TASK run on CaC4O4 (space group I41/amd) finished: calculated band gap = 5.0 eV
HSE12 run on Ta5Mo intermetallic (space group C2/m), (100) slab, 9.8 Å thick film finished: calculated band gap = 0.0 eV
DFT-PBEsol run on lanthanum aluminum oxide (LaAlO3) (space group P2_1/m) finished: calculated band gap = 4.3 eV [experimental value: LaAlO3 (perovskite, R-3c): band gap = 5.6 eV]
CAM-B3LYP run on BaHfAs2O8 (space group C2/m) finished: calculated band gap = 9.2 eV
r²SCAN+SOC run on Nb4GeSe8 (space group C2/m), sheet, 1 layer finished: calculated band gap = 0.0 eV
DFT-PBEsol run on MoMn2Ga (space group Fm-3m), (110) surface, 8.2 Å film finished: calculated band gap = 0.0 eV
HSEsol run on NbV4Mn5 intermetallic (space group P4/mmm), (101) slab, 11.3 Å thick film finished: calculated band gap = 0.0 eV
DFT-HSE06 run on lanthanum lutetium rhodium boride (LaLuRh5B4) (space group Fmm2) finished: calculated band gap = 0.0 eV
PBE0@PBE run on Ag2BrI (space group P6_3mc), freestanding sheet, layer count 2 finished: calculated band gap = 3.0 eV
DFT-r2SCAN run on V4C3 (space group R-3m), (10-11) surface, 5.0 Å film finished: calculated band gap = 0.0 eV
HSEsol run on copper silicide (Cu3Si) (space group P6_3/mmc), (0001) slab, 6.1 Å thick film finished: calculated band gap = 0.0 eV
HSE12s run on HfAgZn intermetallic (space group P-62m) finished: calculated band gap = 0.0 eV
DFT-HSE06 run on iridium aluminum boride (Ir6Al2B) (space group Fm-3m), (111) slab, 4.5 Å thick film finished: calculated band gap = 0.0 eV
HSE12s+SOC run on BaRh2GeP (space group I4mm) finished: calculated band gap = 0.0 eV
DFT-PBEsol run on Sc2MnRh3 (space group P-3m1), (10-10) surface, 11.5 Å film finished: calculated band gap = 0.0 eV
DFT-HSE06 run on Sc5Sb4S (space group I4/mmm), (100) slab, 6.0 Å thick film finished: calculated band gap = 0.0 eV